[hybrid DFT (HSE06)] AlN, point defect K_Al, charge -1, spin 1/2, about Cs symmetry, nucleus: Al with 4 N at 1.86 to 1.89 Å, 1.88 Å from the atom with the most spin, mean of 2 alike: quadrupole coupling constant CQ(²⁷Al) = -4.88 MHz, EFG asymmetry parameter η = 0.82, Voronoi atomic spin population ρ = -0.004 electrons, s contribution to the site's PAW-sphere spin magnetisation = -0.003 electrons, PAW-sphere p spin population of the atom = -0.006 electrons, d-orbital spin population in the atom's PAW sphere = 0.003 electrons